## the reaction HCl* → Cl* + H* on Si-terminated tetragonal WSi2(112) precovered with 8.0 Cl per nm², 1.24 nm² cell
rev-vdW-DF2 results
remark: the layer has a lower arrangement that the search missed; the surface itself rearranges; counts from the reactant's rearranged layer; may include a further rebuilding of the surface
breaking Cl-H bond distance at the TS: 1.48 Å
imaginary frequency of the transition state (magnitude, rigid slab): 379 cm-1
q_ads(TS), net Bader charge: -0.21 e
zero-point energy contribution to the forward activation barrier: -0.07 eV